Simulation summary

We ran RPBE//r2SCAN+rVV10 on the reaction O-H* + O-Ta(OH)4* → (O)2Ta(OH)3* + H2O (condensation; following O-H* + TaCl5 → O-TaCl4* + HCl and then O-TaCl4* + H2O → O-TaCl3(OH)* + HCl and then O-TaCl3(OH)* + H2O → O-TaCl2(OH)2* + HCl and then O-TaCl2(OH)2* + H2O → O-TaCl(OH)3* + HCl and then O-TaCl(OH)3* + H2O → O-Ta(OH)4* + HCl; the grafted Ta is bonded to one O and two OH of the surface) on hydroxylated α-Al$_{2}$O$_{3}$(0001), with 15.3 bridging OH per nm² (cell area 1.37 nm²) (remark: not checked against measurements) and found that its activation energy E$_{a}$ is 0.55 eV, its backward activation energy from the adsorbed product complex is 0.12 eV and its overall barrier height including desorption, max(E$_{j}$ − E$_{i}$) over all states i and later states j is 0.55 eV. When an Al$_{Ga}$-V$_{Ga}$ pair in monoclinic InGaZnO$_{4}$ (P2/m) (ordered cations, spin moment of 1 μB in the -2 charge state and 0 μB in the -3 charge state, with the -3 state in a metastable geometry) is calculated with DD-r2SCAN (remark: the carrier changes its orbital on the way; such barriers missed their lab check, and real ones can be far lower), the classical electron capture barrier at charge -2 from the configuration coordinate diagram is 0.01 eV, the ΔE$_{b}$ for e⁻ capture (Marcus), initial charge state -2 is 0.02 eV and the activation barrier for capture of a hole at charge -3, Marcus model is 0.22 eV. We ran r2SCAN+rVV10 on t-phase Hf$_{0.5}$Zr$_{0.5}$O$_{2}$ (space group P42/nmc) with 6.25 cation% Mg and 12.5 cation% Nb (fully relaxed, single Hf$_{13}$Zr$_{13}$Nb$_{4}$Mg$_{2}$O$_{64}$ SQS) (remark: not checked against measurements; the tetragonal cell is distorted, and is tetragonal only on average) and found that its isotropic aggregate bulk modulus, (K$_{V}$ + K$_{R}$)/2 is 179 GPa and its modulus of rigidity (Hill average) is 46 GPa. We ran PBEsol on brittle cleavage on a (0001) plane containing an interstitial helium layer in hexagonal Co (P6$_{3}$/mmc) (He areal density 4.78 nm⁻², i.e. 1 per 4 in-plane primitive cells, uncharged cell, interlayer spacing 1.98 Å at the cut) and found that its unrelaxed E$_{sep}$ (opening δ = 0.25 Å) is 0.302 J m-2, its unrelaxed E$_{sep}$ (opening δ = 0.45 Å) is 0.752 J m-2, its unrelaxed E$_{sep}$ (opening δ = 0.52 Å) is 0.924 J m-2, its unrelaxed E$_{sep}$ (opening δ = 0.65 Å) is 1.240 J m-2, its unrelaxed E$_{sep}$ (opening δ = 0.9 Å) is 1.801 J m-2 and its unrelaxed E$_{sep}$ (opening δ = 1.4 Å) is 2.634 J m-2.